Computed values

orthorhombic B₆As [Pmna] | the RPA on formation and cohesion (on r²SCAN's orbitals) | E_coh (RPA): 5.24 eV/atom
MnFeO2(OH) [Pna21] | r²SCAN+U+rVV10 | heat of formation: -1.61 eV/atom
HgTeS3 [P21/c] | r2SCAN meta-GGA (remark: the crystal is unstable) | energy liberated on incorporation of O₂: 3.64 eV per molecule
monoclinic Sc₂IrO₅ [C2/c] | r2SCAN meta-GGA | density: 6.41 g/cc | energy relative to the most stable decomposition products: 107 meV/atom | crystal binding energy relative to isolated atoms: 6.33 eV/atom